PBEsol ΔSCF on r2SCAN+rVV10 geometries gives a Cr atom (bonded to 2 O and 2 Cl) of gaseous dichlorodioxochromium (CrO2Cl2) (isolated molecule) (remark: functionals disagree widely; less sure for a transition metal in a compound) a Cr 2p3/2 core-level shift with respect to Cr bound to 6 C atoms in gaseous Cr(CO)6 of 4.58 eV.